DFT results

r2SCAN+rVV10 predicts that the (100) facet of palladium(II) nitrate (Pd(NO₃)₂) [P2₁/c, No. 14] (terminated by half a layer of O, with O beneath) has a surface energy of 0.20 J/m².
r2SCAN+rVV10 predicts that the Bi₅ZnK₆ (011) surface [Pmmn, No. 59] (K-terminated, with KBi and K beneath) has a surface energy of 0.29 J/m².